Computed values

Ta₆Nb₅Rh (Immm); r2SCAN meta-GGA; volume: 17.6 Å³ per atom